V8C7 (space group P4332), dilute O solute | r2SCAN | heat of solution of O on C's site: -2.42 eV | heat of solution of O on C's site at saturation: 1.19 eV | change of volume by one atom of O on C's site: 0.1 Å³
Al2C3Hf5 (space group R-3m, rhombohedral), single oxygen impurity atom | r2SCAN | heat of solution of O on C's site: -5.12 eV | heat of solution of O on C's site at saturation: 0.52 eV | change of volume by one atom of O on C's site: -3.7 Å³